First-principles data

N on Se's site next to a vacancy of Zn in zinc-blende ZnSe (F-43m) (charge -2, C3v symmetry) was studied in PBEsol at r²SCAN's lattice, where its mean distance from N to 3 Zn neighbours (for the defect's N, 64-site cell, one k-point) equals 1.935 Å.